{"formula": "thermal ALD of MoSi2 on Si-terminated hexagonal MoSi2(10-11) from MoOCl4, then Si3H8", "case": "doses: 10 Pa for 2 s then 100 Pa for 10 s, with 5 s purges", "xc": "a mean-field microkinetic model on RPBE//rev-vdW-DF2 (worse than guessing on published processes)", "remark": "this model missed its lab check; some by-products' volatility is assumed; saturation is unsure, as dense layers rebuild the surface; etching; that may be false, as this functional puts deposition too far uphill; the amount may depend on the film's assumed reach", "net Mo growth per cycle (200 °C) [atoms/nm²]": -5.0, "net Si growth per cycle (200 °C) [atoms/nm²]": -10, "net Mo growth per cycle (300 °C) [atoms/nm²]": -5.0, "net Si growth per cycle (300 °C) [atoms/nm²]": -10, "net Mo growth per cycle (400 °C) [atoms/nm²]": -5.0, "net Si growth per cycle (400 °C) [atoms/nm²]": -10}